CsCl-type RuTa; LDA+SOC; N(E) within ~0.2 eV of EF 1.581 states/eV per atom; mean Fermi speed 3.291 10⁵ m/s
WVHfN₃ (P3m1, no. 156), at 4.5 gigapascals; PBE (remark: doubtful: the cell's symmetry or starting geometry may have kept it from a lower structure); N(E) within ~0.2 eV of EF 0.531 states/eV per atom
VWSe₂Te₂ (P6̄m2, no. 187); PBE; N(E) within ~0.2 eV of EF 0.355 states/eV per atom; spin polarization ratio near the Fermi energy -13.74 %; maximum local spin moment 0.677 Bohr magnetons
LiO₈ (C2/m, no. 12), (001) biaxial strain, ε∥ = +2%, ε⊥ = 0; LDA; N(E) within ~0.2 eV of EF 0.392 states/eV per atom
PbCdTe2 (R-3m), -1.5% biaxial strain in the (0001) plane; PBEsol; N(E) within ~0.2 eV of EF 0.140 states/eV per atom; strain energy per atom 3.044 meV/atom; average of the two in-plane principal stresses (tension taken as positive) -1.023 GPa
Sc₂CO (R3̄m, no. 166); r2SCAN; N(E) within ~0.2 eV of EF 0.032 states/eV per atom
B₂NP (P3m1, no. 156); GFN1-xTB (tight binding); N(E) within ~0.2 eV of EF 0.125 states/eV per atom
NiCo₂Cu₃ (P3̄m1, no. 164); optB86b-vdW; N(E) within ~0.2 eV of EF 1.039 states/eV per atom; spin polarization ratio near the Fermi energy -74.82 %; maximum local spin moment 1.456 Bohr magnetons